Crystal; Symmetry; Theory; Result
BaCo(CO3)F2; P63; r²SCAN+U; m_h* (ab plane) 13 mₑ
Na2UF8; I4/mmm; DFT-r2SCAN; "m_h* (ab plane) 7.8 mₑ; hole eff. mass (c direction) 3.2 mₑ"
Rb2VBr4; I4/mmm; r²SCAN+U+rVV10; "m_h* (ab plane) 5.2 mₑ; hole eff. mass (c direction) 47 mₑ"
Na4BiNp3S8; R-3m; DFT-r2SCAN; m_h* (ab plane) 1.2 mₑ
ZnAl2Br8; C2/m; r²SCAN+rVV10; "hole effective mass along b 1.4 mₑ; hole band mass in a direction inclined at 3° to [001] 4.9 mₑ; effective mass of holes at 3° to the bc-plane normal 14 mₑ"
Th2(CN2)N2; I4/mmm; DFT-r2SCAN; "m_h* (ab plane) 0.80 mₑ; hole eff. mass (c direction) 2.0 mₑ"
K2CaMgAs2; P-4m2; r²SCAN+rVV10; "m_h* (ab plane) 1.9 mₑ; hole eff. mass (c direction) 20 mₑ"
C2H10O3S; P21/c; r²SCAN+rVV10; "hole effective mass at 21° from [101] 3.3 mₑ; hole effective mass at 9° from [10−1] 12 mₑ; hole effective mass along b 22 mₑ"
ordered Na2AgSb0.5P0.5; Amm2; DFT-r2SCAN; "hole effective mass along [100] 0.49 mₑ; hole effective mass along b 0.55 mₑ; hole eff. mass (c direction) 1.5 mₑ"
TlScS2; R-3m; DFT-r2SCAN; "m_h* (ab plane) 0.80 mₑ; hole eff. mass (c direction) 0.17 mₑ"
FrVTeO6; Imma; DFT-r2SCAN; "hole effective mass along [100] 1.1 mₑ; hole eff. mass (c direction) 5.0 mₑ; hole effective mass along b 7.4 mₑ"
FePdBr6; C2/m; r²SCAN+U+rVV10; "hole effective mass at 6° from [10−1] 0.28 mₑ; hole effective mass at 5° from [101] 0.93 mₑ; hole effective mass along b 14 mₑ"
C6H6As2Cl4N2; P-1; r²SCAN+rVV10; m*_h (∥ [10−1]) 1.9 mₑ
magnesium nitride chloride (Mg2NCl); R-3m; DFT-r2SCAN; m_h* (ab plane) 1.2 mₑ
Ga(SeH)Se; Pna21; DFT-r2SCAN; "hole effective mass along [100] 0.42 mₑ; hole effective mass along b 2.2 mₑ; hole eff. mass (c direction) 2.9 mₑ"
Ba3Zn6Si4TeO20; C2/m; DFT-r2SCAN; "hole eff. mass (c direction) 2.4 mₑ; hole effective mass perpendicular to the bc plane 7.8 mₑ; hole effective mass along b 12 mₑ"
Sr11InP9; Iba2; r²SCAN+rVV10; "hole effective mass along [100] 0.34 mₑ; hole eff. mass (c direction) 0.65 mₑ; hole effective mass along b 1.1 mₑ"
Ce4AuN4Br3; Amm2; DFT-r2SCAN; "hole effective mass along b 0.78 mₑ; hole effective mass along [100] 2.8 mₑ; hole eff. mass (c direction) 12 mₑ"
Cu2AsBr5; P1; r²SCAN+rVV10; "hole effective mass at 16° from [01−1] 1.7 mₑ; hole effective mass at 5° from [111] 3.1 mₑ; hole effective mass at 15° from [1−10] 3.8 mₑ"
Tl3IBrF; P21/m; r²SCAN+rVV10; "hole effective mass along b 0.66 mₑ; m* of holes at 7° from the a-axis 0.71 mₑ; m_h* (7° from c*) 3.5 mₑ"
C10H12N2; Cc; r²SCAN+rVV10; "hole effective mass along [100] 1.9 mₑ; hole effective mass along b 9.5 mₑ"
CsNpGe2Br8; R-3; r²SCAN+rVV10; m_h* (ab plane) 11 mₑ
LaSc(BO3)2; R-3; DFT-r2SCAN; "m_h* (ab plane) 2.6 mₑ; hole eff. mass (c direction) 3.2 mₑ"
Bi4SiTe7; P-3m1; r²SCAN+rVV10; "m_h* (ab plane) 0.38 mₑ; hole eff. mass (c direction) 0.72 mₑ"